Compound; Symmetry; System; Method; Calculated band gap [eV]
CaCoGe; P4/nmm; at 9 GPa; HSE12s; 0.0
Pt3Cu4; R3m; external pressure of 6 GPa; PBEsol; 0.0
D022 vanadium trialuminide; -; biaxially strained by +2% in the (110) plane; HSEsol; 0.0
In2AlSbAs2; Imm2; -; LDA; 0.0
Ca2AgCuS2F2; P-4m2; -; B1WC; 2.4
ZrTa2SnSe8; P2/m; +1% axial strain in the [010] direction; rev-vdW-DF2; 0.0
AlBPSb; Pm; -; r2SCAN+rVV10; 0.0
Sc4ZrN5; I4/m; biaxially strained by -1% in the (100) plane; PBEsol; 0.0
C6I2N4Te2; P21/c; external pressure of 6 GPa; HISS+SOC; 0.0
barium hexafluorostannate (BaSnF6); Fm-3m; biaxially strained by -1.6% in the (111) plane; HSE06; 8.2
BaY2N2; I4/mmm; -; v2-sregTM; 0.0
FeRhCu; P4/nmm; on the lattice of FeRhPd; r²SCAN; 0.0